Sr2Co2O5 (No. 46)
functional: r²SCAN+D4
remark: in its own antiferromagnetic order
net spin moment: 0.00 Bohr magnetons per atom

Mn2ZnAs2 (No. 164)
functional: B3LYP
remark: in its own antiferromagnetic order
net spin moment: 0.00 Bohr magnetons per atom